Simulation summary

crystal & symmetry & method & remark & ΔH_mix relative to SnSe (Fm3̄m) and GeSe (Fm3̄m) [meV/atom] \\
\hline
Sn3GeSe4 & Pm-3m & HSE06 & doubtful: it includes the strain energy of another functional's geometry & -1.446 \\